First-principles data

crystal  symmetry  system  functional  remark  surface energy [J/m2]  measured
ordered Ta0.5Nb0.5C(110) surface  P4/mmm  11.1 Å thick film  PET-OMat-S (machine-learned potential)  -  1.17  -
AgCd(11-20) surface  P-6m2  6.0 Å thick film  PET-MAD-S 1.6 (machine-learned potential)  -  0.83  -
NbN(110) surface  I41md  7.2 Å thick film  TPSS  doubtful: it includes the strain energy of another functional's geometry  2.96  -
VGe2Sb(11-20) surface  R3m  5.4 Å thick film  PET-MAD-S 1.6 (machine-learned potential)  -  0.68  -
InGa2As3(100) surface  Imm2  8.1 Å thick film  PET-MAD-S 1.6+D3(BJ) (machine-learned potential)  -  0.74  -
BaSrCuO3(100) surface  C2/m  6.5 Å thick film  MACE-MPA-0 (machine-learned potential)  -  0.42  -
ZrMoTe8(100) surface  P422  13.1 Å thick film  revPBE  doubtful: it includes the strain energy of another functional's geometry  0.12  -
Cd2ZnSSe2  I-4m2  (100) surface, 8.4 Å film  r2SCAN+D3(BJ)  -  0.52  -
Sr2CoH6(111) surface  Fm-3m  4.3 Å thick film  SevenNet-l3i5 (machine-learned potential)  -  0.37  -
AlZr(11-20) surface  P-6m2  6.1 Å thick film  PBE  -  1.27  -
In2GaP3(100) surface  Imm2  6.1 Å thick film  PBEsol  -  0.77  -
rutile-type ZnF2(001) surface  -  6.3 Å thick film  PBE  -  0.54  -
CdSe(001) surface  Fm-3m  11.5 Å thick film  PBEsol+D3(BJ)  doubtful: it includes the strain energy of another functional's geometry  0.65  -
Ti5NbN6  C2/m  (100) surface, 4.5 Å film  PBE  doubtful: it includes the strain energy of another functional's geometry  2.83  -
InGaAlP3(11-20) surface  P3m1  5.9 Å thick film  PET-MAD-S 1.6 (machine-learned potential)  -  0.87  -
NaSnS2(11-20) surface  R-3m  7.7 Å thick film  SevenNet-l3i5 (machine-learned potential)  -  0.06  -
3R-CaSi2(10-11) surface  R-3m  12.9 Å thick film  PBEsol  -  1.03  -
FeSi-type RuSi  P213  (001) surface, 7.1 Å film  SevenNet-l3i5 (machine-learned potential)  -  1.80  -
InGaS3(11-20) surface  R3c  12.7 Å thick film  PBEsol  -  0.26  -
CdSnO3(001) surface  C2/m  21.1 Å thick film  SevenNet-l3i5 (machine-learned potential)  -  0.84  -
ordered PtGe0.5Si0.5(100) surface  Pmn21  9.1 Å thick film  PET-OMat-S (machine-learned potential)  -  1.18  -
CdZn2Te3  I-4m2  (100) surface, 6.6 Å film  MACE-MPA-0 (machine-learned potential)  -  0.19  -
CoCu(11-20) surface  P-6m2  3.7 Å thick film  PBE  -  1.91  -
Ru(10-10) surface  -  9.4 Å thick film  EAM (force field)  -  2.93  -
Fe2CoNi(110) surface  P4/mmm  6.0 Å thick film  LDA  -  2.50  -
B19 TiAu(110) surface  Pmma  3.6 Å thick film  PBEsol  -  1.85  -
L12 MgAg3(111) surface  -  7.1 Å thick film  revPBE  doubtful: it includes the strain energy of another functional's geometry  0.62  -
β-Sn(100) surface  I41/amd  17.3 Å thick film  PET-OMat-S (machine-learned potential)  -  0.37  Sn (I41/amd): mean surface energy = 0.68 J/m² (solid at melting point)
Ta2NbC3(001) surface  Immm  9.5 Å thick film  PBE  -  3.28  -
LaIrP(110) surface  I41md  7.3 Å thick film  r2SCAN+D3(BJ)-ATM  doubtful: it includes the strain energy of another functional's geometry  1.34  -
B1 ZrN(001) surface  -  11.5 Å thick film  PBE  -  1.35  -
Hf2CN(11-20) surface  R-3m  4.8 Å thick film  r2SCAN  -  3.65  -